Crystal & Case & Method & Remark & Result \\
\hline
product complex of the vapor-phase ligand redistribution Ta(CH3)2I3 + Al(CH3)3 → Ta(CH3)3I2 + Al(CH3)2I & singlet & ωB97X-D3(BJ) & - & relative entropy at 298 K and 1 bar (vs. separated reactants) -193.6 J/(mol K); length of the additional I-Al bond between the two reactants 2.66 Å; Mayer bond index of the additional I–Al bond joining the two reactants 0.57; q_Hirshfeld (first reactant fragment) 0.14 e \\
product complex of the vapor-phase ligand redistribution SiBr4 + Al(C2H5)3 → SiBr3CH2CH3 + Al(C2H5)2Br & singlet & ωB97X-D3(BJ) & - & relative entropy at 298 K and 1 bar (vs. separated reactants) -172.1 J/(mol K); length of the additional Br-Al bond between the two reactants 2.71 Å; Mayer bond index of the additional Br–Al bond joining the two reactants 0.32; q_Hirshfeld (first reactant fragment) 0.00 e \\
precursor complex in the gas-phase ligand metathesis of HfH3Cl with AlH3 giving HfH4 and AlH2Cl & singlet & ωB97X-D3(BJ) & - & relative entropy at 298 K and 1 bar (vs. separated reactants) -146.2 J/(mol K); length of the additional Hf-Al bond between the two reactants 2.64 Å; Mayer bond index of the additional Hf–Al bond joining the two reactants 0.54; length of the additional Hf-H bond between the two reactants 2.11 Å; Mayer bond index of the additional Hf–H bond joining the two reactants 0.34; length of the additional H-Al bond between the two reactants 1.67 Å \\
the reactant complex of the gas-phase insertion WBr5 + GeH2 → W(GeH2Br)Br4 & doublet & ωB97X-D3(BJ) & - & relative entropy at 298 K and 1 bar (vs. separated reactants) -162.4 J/(mol K); length of the additional W-H bond between the two reactants 1.84 Å; Mayer bond index of the additional W–H bond joining the two reactants 0.47; q_Hirshfeld (first reactant fragment) -0.03 e; α minus β electron population on the first reactant's atoms 1.00 \\
the product complex of the gas-phase abstraction Ni(tmeda)Cl2 + Cl → Ni(CH3N(CH2)CH2CH2N(CH3)CH3)Cl2 + HCl & doublet; tmeda: tetramethylethylenediamine & ωB97X-D3(BJ) & spin-contaminated & relative entropy at 298 K and 1 bar (vs. separated reactants) -111.4 J/(mol K); q_Hirshfeld (first reactant fragment) 0.18 e; α minus β electron population on the first reactant's atoms 1.00 \\
precursor complex in the gas-phase ligand metathesis of ZnCl2 with SiH(CH3)3 giving ZnHCl and SiCl(CH3)3 & singlet & ωB97X-D3(BJ) & - & relative entropy at 298 K and 1 bar (vs. separated reactants) -120.2 J/(mol K); length of the additional Zn-Si bond between the two reactants 2.91 Å; Mayer bond index of the additional Zn–Si bond joining the two reactants 0.16; q_Hirshfeld (first reactant fragment) -0.15 e \\
the product complex of the gas-phase protolysis RuCp2 + HBr → RuCpBr + CpH & singlet & ωB97X-D3(BJ) & - & relative entropy at 298 K and 1 bar (vs. separated reactants) -130.6 J/(mol K); q_Hirshfeld (first reactant fragment) 0.29 e \\
precursor complex in the gas-phase ligand metathesis of CuI with AlH(CH3)2 giving CuH and Al(CH3)2I & singlet & ωB97X-D3(BJ) & - & relative entropy at 298 K and 1 bar (vs. separated reactants) -154.5 J/(mol K); length of the additional Cu-Al bond between the two reactants 2.37 Å; Mayer bond index of the additional Cu–Al bond joining the two reactants 0.31; length of the additional Cu-C bond between the two reactants 2.01 Å; Mayer bond index of the additional Cu–C bond joining the two reactants 0.64; q_Hirshfeld (first reactant fragment) 0.18 e \\
product complex of the gas-phase protolysis TaH2(CH3O)Cp2 + CH3OH → TaH(CH3O)2Cp2 + H2 & singlet & ωB97X-D3(BJ) & - & relative entropy at 298 K and 1 bar (vs. separated reactants) -143.6 J/(mol K); q_Hirshfeld (first reactant fragment) 0.23 e \\
reaction intermediate of CuCl + Ga(CH3)3 → Cu(CH3) + Ga(CH3)2Cl (ligand exchange, gas phase) & singlet, with both the old and the new bonds & ωB97X-D3(BJ) & - & relative entropy at 298 K and 1 bar (vs. separated reactants) -145.9 J/(mol K); length of the additional Cu-Ga bond between the two reactants 2.35 Å; Mayer bond index of the additional Cu–Ga bond joining the two reactants 0.28; q_Hirshfeld (first reactant fragment) 0.08 e \\
reactant complex of the gas-phase abstraction Ir(MeCp)(chd) + F → Ir(cyclo[CH2CHCHCHCHCH])(MeCp) + HF & doublet; chd: 1,3-cyclohexadiene & ωB97X-D3(BJ) & - & relative entropy at 298 K and 1 bar (vs. separated reactants) -107.8 J/(mol K); length of the additional Ir-F bond between the two reactants 1.97 Å; Mayer bond index of the additional Ir–F bond joining the two reactants 0.63; q_Hirshfeld (first reactant fragment) 0.31 e; α minus β electron population on the first reactant's atoms 0.93 \\
entrance-channel complex of the gas-phase Ta(CH3)(NH2)2Cl2 + NH3 → Ta(NH2)3Cl2 + CH4 protolysis & singlet & ωB97X-D3(BJ) & - & relative entropy at 298 K and 1 bar (vs. separated reactants) -153.4 J/(mol K); q_Hirshfeld (first reactant fragment) -0.25 e \\